DFT results

One impact of a neutral 14 eV Ar atom on graphite (0001) substrate (incident at 60° from the normal, on a line that passes 1.79 Å from C at the top and 1.37 Å from C at the top, slab at 0 K) was studied in PBEsol molecular dynamics (remark: not checked against measurements; one trajectory, not a mean), where its greatest depth of the Ar (below the host's highest atom, negative above it) equals -1.87 Å and its greatest recoil energy of any of the slab's atoms equals 0.68 eV. One impact of a neutral 15 eV Ar atom on clean (111)-oriented copper surface (incident along the normal, aimed at a point 0.1 Å from the middle of the widest gap between the top atoms, on a line that passes 1.36 Å from Cu at the top and 1.47 Å from Cu at the top, slab at 0 K) was studied in r²SCAN molecular dynamics (remark: one trajectory, not a mean), where its greatest depth of the Ar (below the host's highest atom, negative above it) equals -0.67 Å, its closest approach of the projectile to any Cu atom equals 1.74 Å and its greatest recoil energy of any of the slab's Cu atoms equals 3.07 eV. Within r²SCAN molecular dynamics, one impact of a neutral 50 eV Ar atom on dimerized Si(100) (2×1) with a single Br chemisorbed on every dimer atom (incident at 75° from the normal, on a line that passes 1.68 Å from Br 2.1 Å above the top and 0.29 Å from Br 2.1 Å above the top, slab at 0 K) (remark: one trajectory, not a mean) is found to have a greatest depth of the Ar (below the host's highest atom, negative above it) of -3.80 Å, a closest approach of the projectile to any Br atom of 2.04 Å, a greatest recoil energy of any of the slab's Si atoms of 0.40 eV and a greatest recoil energy of any of the slab's Br atoms of 1.13 eV. One impact of a neutral 50 eV Ar atom on pristine monoclinic HfO2(-111) (incident along the normal, aimed at a point 0.1 Å from the highest Hf atom, on a line that passes 1.69 Å from O at the top and 0.10 Å from Hf 0.9 Å below the top, slab at 0 K) was studied in r²SCAN molecular dynamics (remark: the pseudopotentials make the closest collision's repulsion too high; one trajectory, not a mean), where its greatest depth of the Ar (below the host's highest atom, negative above it) equals -0.40 Å, its closest approach of the projectile to any Hf atom equals 1.37 Å, its closest approach of the projectile to any O atom equals 1.92 Å, its greatest recoil energy of any of the slab's O atoms equals 4.61 eV and its greatest recoil energy of any of the slab's Hf atoms equals 24.76 eV. Within r²SCAN molecular dynamics, one impact of a neutral 25 eV Ar atom on Mo(110), with half a layer of O in threefold hollows (2×1) (incident along the normal, aimed at a point 0.1 Å from the highest Mo atom, on a line that passes 1.77 Å from O 1.1 Å above the top and 1.78 Å from O 1.1 Å above the top, slab at 0 K) (remark: one trajectory, not a mean) is found to have a greatest depth of the Ar (below the host's highest atom, negative above it) of -1.45 Å, a closest approach of the projectile to any Mo atom of 1.58 Å, a closest approach of the projectile to any O atom of 2.05 Å, a greatest recoil energy of any of the slab's Mo atoms of 11.76 eV and a greatest recoil energy of any of the slab's O atoms of 1.58 eV.